DFT results

formula  space group  system  experiment  theory  E_f [eV atom⁻¹]
monoclinic B2Rh5  C2/m  -  -  r²SCAN  -0.23
tetragonal Cs2Ni2O3  I4/mmm  -  -  r²SCAN  -1.04
cubic InMgSc  F-43m  -  -  r²SCAN  -0.22
tetragonal GeLaTi  P4/nmm  -  -  r²SCAN  -0.73
trigonal CaCd2P2  P-3m1  -  -  GGA-PBE  -0.60
Rb5GaSe4  Cmc21  no spin  -  GGA-PBE  -1.06
HoN  Fm-3m  -  formation enthalpy -1.84 eV/atom (rock salt)  r²SCAN  -2.02
delta2-MoN  -  -  MoN (phase not stated): formation enthalpy -17 kcal/mol  LDA  -0.81
rhombohedral RbSe2Sm  R-3m  -  -  r2SCAN+rVV10  -2.03
orthorhombic CrFeLi2O4  Imma  -  -  GGA-PBE  -1.81
rhombohedral PbTe3Tl4  R-3m  -  -  r2SCAN+rVV10  -0.36
orthorhombic B3Cr5Re  Ima2  -  -  r²SCAN  -0.24